1. HfZr2S6 in R-3: r2SCAN+rVV10 calculated energy gap 1.35 eV
2. ScInLa2Se6 in Pm: r2SCAN meta-GGA calculated energy gap 1.17 eV